Relaxed structures from a DFT study of interstitial H near the interface of HfO2 on Ge(001)

They can include metastable forms and reference structures, such as a clean host or a free molecule. Learned potentials proposed many of the starting structures, and made any amorphous part.

A periodic cell (Ge88H5Hf37O86, charge +1), relaxed in r2SCAN:
216
Lattice="11.3521 0 0 0 11.3521 0 -0.0988 -0.4446 27.7928" pbc="T T T"
Ge 11.09 8.82 0.448
Ge 0.359 2.478 0.482
Ge 8.19 5.543 0.539
Ge 5.901 7.953 0.522
Ge 2.662 0.084 0.614
Ge 8.771 0.014 0.719
Ge 5.16 3.24 0.696
Ge 3.342 4.986 0.691
Ge 9.842 7.053 1.689
Ge 7.1 9.807 1.733
Ge 4.226 1.382 1.95
Ge 1.477 4.1 1.962
Ge 4.223 6.905 1.952
Ge 1.318 9.914 1.973
Ge 10.112 1.433 2.097
Ge 6.972 4.123 2.065
Ge 11.305 5.622 3.17
Ge 5.677 11.225 3.22
Ge 2.793 8.426 3.272
Ge 8.5 8.429 3.263
Ge 8.519 2.772 3.387
Ge 2.792 2.677 3.462
Ge 5.657 5.613 3.479
Ge 0.025 11.271 3.522
Ge 7.091 1.268 4.708
Ge 9.935 4.247 4.738
Ge 1.376 6.984 4.674
Ge 4.249 9.845 4.7
Ge 4.225 4.142 4.81
Ge 7.102 7.064 4.786
Ge 9.883 9.812 4.775
Ge 1.429 1.321 4.923
Ge 5.687 2.708 6.147
Ge 2.79 5.588 6.143
Ge -0.018 8.387 6.137
Ge 11.326 2.799 6.206
Ge 8.518 5.639 6.184
Ge 5.656 8.458 6.176
Ge 2.877 11.23 6.226
Ge 8.481 11.246 6.172
Ge 4.298 1.322 7.619
Ge 9.891 1.339 7.582
Ge 1.415 4.204 7.616
Ge 7.091 4.162 7.553
Ge 4.21 7.009 7.557
Ge 9.941 7.019 7.625
Ge 1.401 9.796 7.567
Ge 7.086 9.855 7.613
Ge -0.021 -0.114 8.957
Ge 5.698 -0.091 9.041
Ge 2.858 2.766 8.995
Ge 8.508 2.784 9.004
Ge -0.004 5.598 9.039
Ge 5.64 5.576 8.951
Ge 2.79 8.39 9.004
Ge 8.533 8.463 9.027
Ge 1.404 1.314 10.33
Ge 7.079 6.997 10.34
Ge 7.119 1.357 10.426
Ge 4.247 4.199 10.45
Ge 9.96 4.162 10.446
Ge 4.228 9.814 10.371
Ge 1.366 7.025 10.486
Ge 9.961 9.871 10.493
Ge 2.804 -0.096 11.731
Ge 5.635 8.371 11.748
Ge 0.036 2.673 11.819
Ge 5.692 2.756 11.832
Ge 8.532 5.658 11.774
Ge 8.585 0.02 11.876
Ge 2.75 5.567 11.873
Ge 0.004 8.452 11.987
Ge 7.047 9.911 13.05
Ge 4.16 1.346 13.143
Ge 7.279 4.083 13.165
Ge 4.201 6.975 13.223
Ge 1.323 4.15 13.298
Ge 1.489 9.932 13.328
Ge 10.04 1.338 13.419
Ge 9.894 7.001 13.382
Ge 5.89 5.644 14.314
Ge 5.521 -0.171 14.426
Ge 8.171 8.382 14.542
Ge 2.623 2.54 14.631
Ge 9.129 3.275 14.623
Ge 10.816 5.083 14.555
Ge 3.199 8.739 14.6
O 6.771 7.212 14.714
Ge 0.266 0.078 14.888
O 4.42 9.983 15.236
O 1.468 1.355 15.501
H 6.326 0.5 15.551
O 5.846 5.22 16.04
H 11.274 5.291 15.986
O 3.549 2.77 16.084
O 3.039 5.521 16.239
O 2.631 8.41 16.203
O 7.912 8.845 16.244
O 8.755 2.998 16.341
O 10.931 10.742 16.331
O 8.483 5.932 16.675
Hf 6.612 7.131 16.872
O 0.136 7.747 16.88
O 4.958 8.007 17.256
O 8.114 0.475 17.443
O 4.366 0.568 17.358
O 5.795 3.014 17.419
Hf 1.927 6.77 17.355
O 2.147 10.667 17.389
Hf 7.515 4.196 17.472
Hf 4.07 4.365 17.477
Hf 4.069 9.788 17.52
Hf 2.478 1.31 17.593
Hf 0.428 9.556 17.867
Hf 6.251 1.123 17.985
O 0.316 5.607 18.03
O 2.277 3.308 18.076
Hf 9.89 6.755 18.106
Hf 8.199 9.849 18.158
O 6.099 10.283 18.15
O 5.936 5.581 18.386
O 9.906 8.762 18.373
O 0.474 1.288 18.55
Hf 9.683 1.56 18.481
O 7.667 7.706 18.548
O 2.996 5.669 18.803
O 1.978 8.247 18.773
O 7.907 2.668 18.908
O 10.378 3.484 18.942
O 8.419 5.205 19.006
O 9.742 11.029 19.138
Hf 0.882 4.08 19.232
O 3.926 9.87 19.546
O 2.903 1.105 19.71
O 4.306 3.689 19.846
O 0.805 10.173 19.816
O 5.777 0.926 19.898
Hf 6.868 6.43 19.941
O 10.209 6.669 20.113
O 7.632 10.074 20.147
Hf 1.069 0.76 20.522
Hf 8.982 3.867 20.492
O 5.955 8.128 20.538
Hf 5.654 10.204 20.575
O 9.669 1.703 20.668
Hf 2.396 9.016 20.663
O 1.101 2.77 20.843
Hf 3.447 5.384 20.767
Hf 4.429 2.043 20.902
O 1.287 5.356 20.875
Hf 9.201 10.808 21.115
O 3.326 7.284 21.349
O 7.86 5.397 21.359
O 5.378 5.748 21.476
O 10.476 4.271 21.84
Hf 11.048 6.528 21.852
O 0.853 8.228 22.034
O 4.127 9.493 22.017
O 1.922 10.732 21.957
O 10.898 0.121 22.148
O 8.025 3.101 22.201
O 9.652 9.157 22.208
O 5.303 0.284 22.28
O 3.126 1.695 22.431
O 3.067 4.294 22.447
Hf 5.152 7.72 22.395
O 8.154 0.392 22.534
O 5.354 3.06 22.51
Hf 1.065 3.856 22.595
Hf 6.698 4.536 22.803
O 6.734 9.261 22.801
Hf 9.606 1.972 22.867
Hf 0.199 9.827 23.148
Hf 3.513 -0.186 23.24
O 9.598 6.586 23.335
O 6.778 6.747 23.377
O 0.259 2.181 23.46
O 0.784 5.68 23.521
H 2.382 8.636 23.553
Hf 8.387 8.293 23.729
Hf 6.638 -0.196 23.875
Hf 3.863 3.145 23.946
O 2.284 9.434 24.104
O 4.573 7.476 24.33
O 9.493 3.452 24.444
O 1.931 3.629 24.648
O 4.906 4.725 24.644
O 10.313 9.024 24.617
O 9.406 1.013 24.695
O 7.374 4.656 24.75
O 4.825 10.387 24.651
O 0.346 -0.197 24.907
O 3.059 1.271 24.855
O 6.765 1.592 24.913
Hf 9.357 5.448 25.018
O 7.985 9.996 24.954
Hf 1.1 1.673 25.217
Hf 6.09 6.312 25.282
Hf 1.474 5.64 25.467
O 8.128 7.074 25.474
Hf 3.676 8.785 25.662
Hf 9.781 10.649 25.66
Hf 8.343 2.398 25.765
O 2.26 7.395 25.848
O 11 5.684 26.124
O 11.084 2.369 26.63
O 5.248 7.837 26.672
O 2.614 4.764 26.896
H 0.28 8.011 26.912
O 8.642 4.131 26.971
O 8.55 0.603 27.056
H 5.518 2.421 27.066
O 3.257 9.996 27.175
O 1.508 0.87 27.568
O 6.706 6.063 27.596
O 9.902 9.795 27.636

A periodic cell (Ge88H5Hf37O86, charge +1), relaxed in r2SCAN:
216
Lattice="11.3521 0 0 0 11.3521 0 -0.0988 -0.4446 27.7928" pbc="T T T"
Ge 11.053 8.856 0.404
Ge 0.394 2.495 0.495
Ge 8.187 5.537 0.514
Ge 5.883 7.966 0.512
Ge 8.719 0.042 0.65
Ge 2.687 0.085 0.612
Ge 5.142 3.258 0.665
Ge 3.331 5.032 0.672
Ge 9.839 7.062 1.655
Ge 7.084 9.825 1.717
Ge 4.226 1.404 1.948
Ge 1.299 9.93 1.941
Ge 10.089 1.436 2.041
Ge 1.492 4.121 1.967
Ge 6.961 4.127 2.042
Ge 4.225 6.917 1.961
Ge 11.303 5.641 3.153
Ge 8.497 8.441 3.236
Ge 5.673 11.242 3.213
Ge 2.775 8.441 3.255
Ge 8.514 2.775 3.359
Ge 2.803 2.702 3.464
Ge 5.662 5.62 3.472
Ge 0.006 11.287 3.487
Ge 7.093 1.278 4.699
Ge 9.929 4.255 4.715
Ge 1.37 6.997 4.666
Ge 4.236 9.86 4.685
Ge 4.235 4.156 4.814
Ge 7.104 7.077 4.771
Ge 9.881 9.821 4.754
Ge 1.417 1.333 4.896
Ge 5.691 2.715 6.146
Ge 2.788 5.601 6.136
Ge 11.329 8.4 6.128
Ge 11.319 2.809 6.189
Ge 8.515 5.647 6.171
Ge 5.649 8.468 6.158
Ge 2.863 11.243 6.212
Ge 8.482 11.252 6.16
Ge 4.292 1.329 7.609
Ge 9.891 1.345 7.571
Ge 1.413 4.209 7.602
Ge 7.093 4.171 7.55
Ge 4.208 7.021 7.55
Ge 9.937 7.027 7.615
Ge 1.396 9.805 7.562
Ge 7.081 9.863 7.599
Ge 5.634 5.583 8.946
Ge -0.025 -0.106 8.954
Ge 5.692 -0.088 9.031
Ge 2.854 2.773 8.991
Ge 8.507 2.785 8.998
Ge -0.003 5.606 9.023
Ge 2.79 8.401 9.002
Ge 8.524 8.47 9.02
Ge 1.408 1.316 10.331
Ge 7.064 7.009 10.336
Ge 7.113 1.357 10.421
Ge 9.966 4.164 10.429
Ge 4.227 9.825 10.374
Ge 4.243 4.206 10.452
Ge 1.365 7.027 10.479
Ge 9.951 9.879 10.489
Ge 2.808 -0.089 11.744
Ge 8.528 5.657 11.744
Ge 0.039 2.678 11.811
Ge 5.687 2.753 11.831
Ge 5.623 8.379 11.762
Ge 8.573 0.021 11.883
Ge 2.744 5.572 11.882
Ge 0.005 8.459 11.973
Ge 7.29 4.081 13.143
Ge 7.04 9.91 13.075
Ge 4.168 1.347 13.169
Ge 4.187 6.982 13.246
Ge 1.332 4.134 13.306
Ge 9.897 6.987 13.34
Ge 1.502 9.916 13.332
Ge 10.049 1.341 13.408
Ge 5.889 5.629 14.291
Ge 5.503 -0.187 14.466
Ge 10.822 5.089 14.535
Ge 8.185 8.347 14.519
Ge 9.138 3.28 14.609
Ge 2.63 2.529 14.672
O 6.753 7.215 14.704
Ge 3.198 8.746 14.66
Ge 0.278 0.073 14.868
O 4.388 10.002 15.301
O 1.495 1.317 15.525
H 6.311 0.492 15.588
O 5.838 5.191 16.015
H 11.263 5.352 15.96
O 3.527 2.809 16.137
O 7.986 8.797 16.239
O 8.748 2.991 16.33
O 2.994 5.613 16.339
O 2.584 8.454 16.257
O 10.91 10.764 16.303
O 8.448 5.925 16.663
Hf 6.56 7.103 16.845
O -0.004 7.898 17.012
O 4.955 8.069 17.249
O 4.333 0.519 17.4
Hf 7.494 4.168 17.438
Hf 1.826 6.877 17.407
O 8.062 0.475 17.46
O 5.776 3.019 17.486
Hf 3.976 4.386 17.535
O 2.087 10.64 17.585
Hf 2.422 1.316 17.68
Hf 4.007 9.794 17.656
O 0.244 5.636 17.918
Hf 6.22 1.12 17.981
Hf 0.238 9.702 17.996
O 2.191 3.324 18.11
Hf 8.189 9.803 18.098
Hf 9.816 6.709 18.187
O 6.108 10.267 18.28
O 5.816 5.605 18.36
Hf 9.727 1.548 18.463
O 7.602 7.693 18.516
O 0.501 1.206 18.559
O 9.859 8.613 18.844
O 9.875 10.887 18.762
O 8.02 2.68 18.948
O 2.792 5.664 18.875
O 1.875 8.331 18.873
O 10.445 3.46 18.96
O 8.31 5.229 18.952
Hf 0.885 4.264 19.283
O 2.876 1.121 19.745
O 3.976 9.882 19.729
O 5.816 0.993 19.897
O 4.235 3.729 19.865
Hf 6.779 6.416 19.904
O 7.827 10.144 20.09
O 0.524 10.189 20.073
O 10.22 6.128 20.17
Hf 9.052 4.001 20.453
O 5.938 8.154 20.504
Hf 5.884 10.241 20.527
Hf 1.005 0.872 20.634
O 10.071 1.33 20.571
Hf 2.338 9.078 20.713
O 1.246 2.874 20.826
Hf 3.391 5.415 20.831
Hf 4.405 2.053 20.889
Hf 9.657 10.363 20.894
O 1.239 5.442 21
O 3.375 7.345 21.246
O 7.839 5.412 21.32
O 5.373 5.74 21.462
O 10.443 3.908 21.899
Hf 10.975 6.736 21.932
O 9.565 8.564 21.894
O 8.048 2.983 22.025
O 2.013 10.863 21.983
O 5.29 0.16 22.176
O 0.922 8.315 22.165
O 8.317 0.116 22.315
O 10.869 -0.141 22.374
Hf 5.229 7.66 22.39
O 3.896 9.345 22.399
O 3.187 1.793 22.491
O 5.33 3.118 22.502
Hf 1.003 3.885 22.628
O 3.032 4.433 22.558
Hf 9.648 1.801 22.717
O 6.698 9.2 22.664
Hf 6.779 4.456 22.753
H 3.254 8.922 22.998
O 9.533 6.43 23.347
Hf 3.579 -0.033 23.399
O 0.329 2.046 23.395
O 6.786 6.659 23.367
O 0.632 5.719 23.514
Hf 0.559 9.889 23.474
Hf 8.392 8.191 23.625
Hf 6.783 -0.196 23.708
Hf 3.845 3.24 23.984
O 4.64 7.515 24.331
O 9.537 3.393 24.412
O 10.3 9.056 24.44
O 2.386 9.898 24.366
O 9.216 0.969 24.585
O 6.668 1.625 24.681
O 1.847 3.694 24.669
O 7.368 4.511 24.721
O 4.975 10.467 24.651
O 4.868 4.747 24.802
O 7.93 9.872 24.847
O 3.08 1.41 24.94
O 0.231 -0.122 25.136
Hf 9.376 5.368 25.066
Hf 1.088 1.744 25.257
Hf 6.083 6.307 25.31
Hf 1.455 5.74 25.439
O 8.127 6.996 25.446
Hf 8.198 2.46 25.594
Hf 3.704 8.893 25.607
Hf 9.661 10.641 25.587
O 2.217 7.53 25.66
O 11 5.75 26.149
O 11.162 2.492 26.661
O 5.234 7.819 26.663
O 8.62 4.128 26.926
O 2.583 4.959 26.914
H 0.262 8.069 26.872
O 8.46 0.592 26.963
H 5.52 2.42 27.044
O 3.381 9.965 27.261
O 1.55 0.897 27.575
O 6.698 6.064 27.596
O 9.823 9.789 27.571

A periodic cell (Ge88H5Hf37O86, charge +1), relaxed in r2SCAN:
216
Lattice="11.3521 0 0 0 11.3521 0 -0.0988 -0.4446 27.7928" pbc="T T T"
Ge 11.037 8.829 0.443
Ge 0.383 2.466 0.479
Ge 5.83 7.955 0.53
Ge 2.664 0.057 0.623
Ge 3.323 5.027 0.612
Ge 8.125 5.526 0.583
Ge 8.713 0.028 0.697
Ge 5.129 3.25 0.68
Ge 9.796 7.058 1.69
Ge 7.061 9.809 1.724
Ge 4.205 1.39 1.945
Ge 1.473 4.126 1.919
Ge 4.178 6.899 1.968
Ge 1.287 9.908 1.965
Ge 10.084 1.439 2.061
Ge 6.921 4.104 2.097
Ge 11.286 5.628 3.149
Ge 5.656 11.237 3.218
Ge 2.753 8.425 3.279
Ge 8.466 8.443 3.261
Ge 2.782 2.713 3.442
Ge 8.501 2.765 3.386
Ge 5.622 5.62 3.493
Ge -0.004 11.284 3.501
Ge 7.074 1.268 4.711
Ge 9.917 4.253 4.725
Ge 1.345 6.984 4.677
Ge 4.222 9.856 4.691
Ge 4.203 4.149 4.825
Ge 7.078 7.074 4.786
Ge 9.864 9.823 4.767
Ge 1.409 1.343 4.893
Ge 2.765 5.596 6.149
Ge 11.311 8.397 6.136
Ge 8.467 -0.1 6.173
Ge 5.673 2.715 6.15
Ge 11.309 2.809 6.195
Ge 8.503 5.649 6.178
Ge 5.634 8.472 6.171
Ge 2.855 11.251 6.21
Ge 4.279 1.333 7.617
Ge 9.878 1.349 7.576
Ge 1.392 4.211 7.617
Ge 7.08 4.173 7.552
Ge 4.193 7.02 7.552
Ge 9.923 7.029 7.627
Ge 1.386 9.811 7.558
Ge 7.069 9.865 7.61
Ge 5.627 5.591 8.948
Ge 5.686 -0.078 9.038
Ge 11.318 -0.102 8.952
Ge 2.841 2.779 8.995
Ge 8.5 2.795 9.002
Ge -0.017 5.611 9.042
Ge 2.781 8.405 8.998
Ge 8.515 8.476 9.028
Ge 1.392 1.323 10.33
Ge 7.063 7.012 10.343
Ge 7.111 1.368 10.425
Ge 4.232 4.216 10.447
Ge 9.951 4.17 10.448
Ge 4.223 9.824 10.367
Ge 1.363 7.039 10.485
Ge 9.95 9.883 10.49
Ge 2.801 -0.088 11.722
Ge 0.033 2.684 11.823
Ge 5.678 2.772 11.821
Ge 8.52 5.672 11.768
Ge 5.625 8.389 11.76
Ge 8.581 0.032 11.88
Ge 2.745 5.586 11.886
Ge 0.003 8.469 11.981
Ge 4.15 1.36 13.131
Ge 7.049 9.922 13.064
Ge 7.254 4.106 13.152
Ge 4.187 7.006 13.247
Ge 1.322 4.157 13.307
Ge 1.48 9.96 13.326
Ge 10.032 1.357 13.426
Ge 9.902 7.007 13.365
Ge 5.886 5.678 14.317
Ge 5.519 -0.144 14.42
Ge 8.203 8.391 14.539
Ge 2.63 2.548 14.642
Ge 9.097 3.296 14.602
Ge 10.804 5.086 14.551
Ge 3.172 8.77 14.628
O 6.819 7.208 14.734
Ge 0.286 0.118 14.894
O 4.4 10.026 15.241
H 6.31 0.542 15.549
O 1.483 1.381 15.531
O 5.844 5.254 16.045
H 11.261 5.29 15.982
O 3.615 2.777 16.053
O 3.05 5.503 16.162
O 2.616 8.441 16.247
O 8.702 3.013 16.303
O 7.999 8.823 16.256
O 11.009 10.702 16.325
O 8.536 5.924 16.727
Hf 6.676 7.131 16.889
O 0.183 7.691 16.871
O 5.012 8.026 17.218
O 4.41 0.633 17.423
O 5.882 3.024 17.401
Hf 4.17 4.383 17.382
Hf 2.011 6.721 17.355
O 2.22 10.693 17.406
O 8.237 0.479 17.511
Hf 7.599 4.195 17.542
Hf 4.17 9.829 17.502
Hf 2.529 1.326 17.673
Hf 0.555 9.496 17.788
Hf 6.327 1.138 18.003
O 0.42 5.566 18.018
O 6.176 10.319 17.971
O 2.366 3.358 18.072
Hf 9.989 6.772 18.106
Hf 8.252 9.851 18.159
O 6.041 5.578 18.392
O 9.996 8.826 18.359
O 0.467 1.395 18.587
Hf 9.694 1.537 18.632
O 7.712 7.729 18.581
O 3.307 5.791 18.706
O 1.982 8.19 18.833
O 10.299 3.52 18.882
O 7.913 2.638 18.998
O 8.47 5.239 19.087
Hf 0.851 3.955 19.182
O 9.719 -0.305 19.418
O 3.965 9.859 19.54
O 0.879 10.223 19.745
O 2.853 1.101 19.761
O 4.387 3.614 19.819
O 5.782 0.846 19.888
Hf 6.907 6.448 19.967
O 10.341 6.738 20.059
O 7.578 9.973 20.116
O 5.828 8.071 20.541
Hf 0.909 0.765 20.596
Hf 9.041 3.912 20.558
Hf 3.536 5.261 20.638
Hf 2.354 9.096 20.64
O 1.469 5.235 20.678
Hf 5.64 10.163 20.651
O 9.926 1.863 20.774
Hf 4.44 1.967 20.892
O 1.135 2.755 20.861
Hf 9.196 10.3 21.231
O 7.862 5.408 21.43
O 5.373 5.76 21.5
O 3.145 7.175 21.593
O 10.536 4.556 21.755
Hf 10.796 6.753 21.942
O 0.8 8.358 22.031
O 9.362 8.458 22.024
O 4.09 9.443 22.037
O 1.943 10.811 21.964
O 10.827 -0.15 22.183
O 8.087 3.061 22.236
H 2.435 6.979 22.237
O 5.37 0.22 22.28
O 8.198 0.161 22.443
O 3.084 4.266 22.385
O 3.209 1.666 22.465
O 5.373 3.047 22.481
Hf 1.047 3.984 22.488
Hf 5.169 7.686 22.477
Hf 9.574 1.796 22.835
Hf 6.698 4.489 22.846
O 6.706 9.153 22.812
Hf 3.556 -0.185 23.3
O 0.221 2.178 23.331
O 0.919 5.904 23.346
Hf 0.546 9.872 23.389
O 6.735 6.655 23.484
O 9.543 6.415 23.55
Hf 8.316 8.125 23.835
Hf 6.675 -0.245 23.9
Hf 3.829 3.135 23.902
O 2.348 9.792 24.287
O 4.513 7.431 24.371
O 10.286 9.085 24.436
O 9.49 3.359 24.494
O 1.856 3.709 24.544
O 4.875 4.705 24.618
O 9.154 0.925 24.662
O 4.908 10.385 24.667
O 6.597 1.577 24.836
O 7.314 4.474 24.835
O 3.012 1.361 24.884
O 0.218 -0.08 25.011
O 7.919 9.853 25.001
Hf 1.051 1.787 25.157
Hf 9.305 5.307 25.2
Hf 1.494 5.731 25.358
Hf 5.996 6.237 25.378
O 8.052 6.947 25.597
Hf 3.601 8.841 25.612
Hf 9.701 10.626 25.635
Hf 8.154 2.416 25.7
O 2.116 7.532 25.782
O 11.058 5.639 26.072
O 11.175 2.465 26.637
O 5.173 7.786 26.678
O 2.712 4.919 26.79
H 0.214 8.006 26.903
O 8.464 0.603 27.028
O 8.608 4.089 27.025
H 5.544 2.433 27.064
O 3.343 9.954 27.249
O 1.501 0.833 27.59
O 6.603 6.001 27.645
O 9.84 9.794 27.61

A periodic cell (Ge88H5Hf37O86, charge -1), relaxed in r2SCAN:
216
Lattice="11.3521 0 0 0 11.3521 0 -0.0988 -0.4446 27.7928" pbc="T T T"
Ge 11.091 8.844 0.362
Ge 0.439 2.479 0.489
Ge 8.247 5.51 0.542
Ge 5.966 7.959 0.51
Ge 8.763 0.027 0.639
Ge 2.759 0.084 0.628
Ge 3.42 5.013 0.614
Ge 5.21 3.238 0.693
Ge 9.894 7.056 1.644
Ge 7.138 9.821 1.731
Ge 1.545 4.137 1.918
Ge 4.274 6.909 1.931
Ge 1.343 9.908 1.914
Ge 4.266 1.409 1.983
Ge 10.124 1.427 2.033
Ge 6.998 4.139 2.08
Ge 0.001 5.635 3.138
Ge 2.817 8.426 3.234
Ge 8.546 8.43 3.236
Ge 5.716 11.233 3.224
Ge 8.552 2.764 3.363
Ge 2.833 2.727 3.46
Ge 5.677 5.62 3.485
Ge 0.051 11.276 3.465
Ge 7.13 1.273 4.706
Ge 9.969 4.25 4.707
Ge 1.41 6.991 4.66
Ge 4.266 9.848 4.679
Ge 9.923 9.818 4.75
Ge 4.258 4.16 4.831
Ge 7.135 7.075 4.769
Ge 1.445 1.335 4.88
Ge 5.716 2.708 6.148
Ge 2.809 5.6 6.149
Ge 0.01 8.392 6.124
Ge -0.007 2.8 6.187
Ge 8.544 5.638 6.164
Ge 5.676 8.461 6.159
Ge 2.889 11.24 6.199
Ge 8.515 11.242 6.162
Ge 7.116 4.166 7.55
Ge 4.311 1.321 7.608
Ge 9.914 1.34 7.575
Ge 1.43 4.202 7.606
Ge 4.23 7.02 7.558
Ge 9.96 7.022 7.609
Ge 1.42 9.805 7.559
Ge 7.103 9.858 7.599
Ge 5.652 5.575 8.949
Ge -0.006 -0.114 8.959
Ge 5.706 -0.098 9.034
Ge 2.868 2.762 8.992
Ge 8.521 2.777 9.002
Ge 0.01 5.597 9.026
Ge 2.806 8.4 9.008
Ge 8.541 8.461 9.018
Ge 1.417 1.311 10.339
Ge 7.079 7.004 10.338
Ge 7.121 1.349 10.424
Ge 9.976 4.159 10.434
Ge 4.238 9.822 10.387
Ge 4.251 4.198 10.45
Ge 1.373 7.024 10.481
Ge 9.96 9.871 10.491
Ge 2.81 -0.094 11.758
Ge 0.038 2.669 11.82
Ge 5.688 2.745 11.832
Ge 8.54 5.653 11.751
Ge 5.633 8.366 11.767
Ge 8.579 0.011 11.887
Ge 2.745 5.561 11.881
Ge 0.004 8.449 11.981
Ge 7.292 4.076 13.135
Ge 7.052 9.893 13.079
Ge 4.164 1.352 13.181
Ge 4.193 6.961 13.245
Ge 1.326 4.13 13.312
Ge 1.49 9.909 13.339
Ge 10.046 1.331 13.418
Ge 9.897 6.979 13.363
Ge 5.894 5.613 14.3
Ge 5.505 -0.195 14.451
Ge 8.177 8.329 14.546
Ge 9.12 3.273 14.618
Ge 10.817 5.076 14.558
Ge 3.182 8.717 14.645
Ge 2.613 2.529 14.688
O 6.742 7.203 14.696
Ge 0.262 0.062 14.895
O 4.371 9.991 15.242
O 1.463 1.328 15.512
H 6.313 0.47 15.575
O 5.835 5.164 16.008
H 11.259 5.325 15.99
O 3.501 2.837 16.137
O 2.549 8.444 16.226
O 7.972 8.773 16.247
O 8.692 2.984 16.317
O 10.862 10.779 16.317
O 2.97 5.623 16.382
O 8.419 5.903 16.66
Hf 6.522 7.089 16.864
O -0.015 7.899 16.999
O 4.904 8.045 17.185
O 4.278 0.544 17.358
Hf 1.782 6.893 17.438
O 8.049 0.478 17.458
O 5.731 3.002 17.499
Hf 7.437 4.151 17.455
O 2.047 10.634 17.534
Hf 3.919 4.369 17.581
Hf 3.999 9.804 17.594
Hf 2.369 1.296 17.733
O 0.198 5.632 17.915
Hf 6.176 1.078 17.983
Hf 0.209 9.698 18.036
O 2.107 3.322 18.105
Hf 8.123 9.8 18.13
O 6.072 10.268 18.093
Hf 9.763 6.69 18.179
O 5.759 5.605 18.356
Hf 9.693 1.528 18.466
O 7.536 7.674 18.53
O 0.44 1.191 18.558
O 9.802 8.599 18.778
O 9.818 10.875 18.815
O 10.373 3.461 18.945
O 2.71 5.652 18.915
O 1.83 8.328 18.895
O 7.951 2.648 18.964
O 8.248 5.209 18.965
Hf 0.811 4.256 19.311
O 3.956 9.87 19.611
O 2.82 1.099 19.757
O 4.188 3.741 19.825
O 5.699 0.922 19.876
Hf 6.702 6.4 19.945
O 0.558 10.221 20.053
O 7.694 10.181 20.094
O 10.159 6.155 20.154
Hf 8.943 3.932 20.467
O 10.012 1.347 20.567
O 5.924 8.128 20.55
Hf 0.944 0.858 20.687
Hf 5.735 10.213 20.683
O 1.205 2.873 20.811
Hf 2.382 9.108 20.761
Hf 4.372 2.067 20.882
Hf 3.336 5.415 20.85
Hf 9.524 10.45 20.935
O 1.156 5.46 21.067
O 7.73 5.333 21.319
O 3.295 7.353 21.291
O 5.276 5.76 21.489
O 10.386 3.797 21.836
O 9.524 8.648 21.841
Hf 10.916 6.799 21.88
O 1.982 10.842 22.016
O 8.008 2.963 22.118
O 0.876 8.332 22.148
O 4.116 9.527 22.087
O 5.4 0.317 22.244
O 10.879 -0.11 22.346
O 8.331 0.145 22.334
O 5.309 3.109 22.435
O 2.972 4.262 22.437
Hf 5.078 7.727 22.427
O 3.213 1.708 22.495
Hf 0.932 3.921 22.647
Hf 9.667 1.83 22.721
O 6.683 9.277 22.67
Hf 6.698 4.468 22.834
O 9.367 6.525 23.134
Hf 3.639 -0.14 23.342
O 0.382 2.029 23.336
O 6.755 6.723 23.321
Hf 0.594 9.904 23.455
O 0.179 5.581 23.606
Hf 8.329 8.273 23.561
Hf 6.791 -0.094 23.772
Hf 3.84 3.217 23.93
H 2.502 6.315 23.917
O 9.702 3.411 24.412
O 4.713 7.589 24.41
O 10.304 9.09 24.395
O 2.43 9.822 24.359
O 5.091 4.733 24.526
O 9.228 1.006 24.593
O 1.85 3.719 24.63
O 6.695 1.735 24.734
O 7.566 4.564 24.74
O 5.022 10.513 24.658
Hf 9.633 5.453 24.817
O 3.096 1.427 24.933
O 7.938 9.924 24.863
O 0.267 -0.108 25.121
Hf 1.127 1.762 25.205
Hf 6.223 6.359 25.274
O 8.205 7.046 25.357
Hf 1.603 5.815 25.463
Hf 8.277 2.592 25.574
Hf 3.707 8.88 25.649
Hf 9.68 10.664 25.564
O 11.047 5.856 26.139
O 2.282 7.572 26.105
O 11.231 2.487 26.664
O 5.35 7.847 26.678
O 2.85 4.854 26.774
H 0.316 8.073 26.839
O 8.497 0.566 26.973
H 5.578 2.388 27.076
O 8.647 3.958 27.087
O 3.555 10.053 27.291
O 1.593 0.872 27.615
O 6.8 6.066 27.599
O 9.859 9.773 27.568
